DFT results

r2SCAN+rVV10 gives a surface Zr atom (bonded to 6 O, and to O of the adsorbate; 1.5 Å below the adsorbate-free surface's top heavy atom; one of 2 alike) beside intact adsorbed RuO4 on hydroxylated monoclinic ZrO$_2$($\bar{1}$11) surface (4.5 bridging OH/nm²) (areal coverage of 0.75 per square nanometer) (remark: a bond of the surface opens) a Zr-O bond length (min) of 2.04 Å, a longest Zr–O bond length of 2.28 Å and a r(Zr_surf–O_ads) of 2.28 Å.